First-principles data

compound & symmetry & system & theory & result \\
\hline
Ni3 Rh4 Sn1 & I4/mmm & - & DFT-r2SCAN & N(E) within ~0.4 eV of E$_F$ 1.038 states/eV per atom; spin polarization around the Fermi energy -31.34 %; highest spin moment of any atom 1.007 Bohr magnetons \\
(100)-oriented Cl2 Cs2 F4 Rh1 surface & I4/mmm & 6.9 Å film & WC & VBM depth below vacuum 5.83 eV \\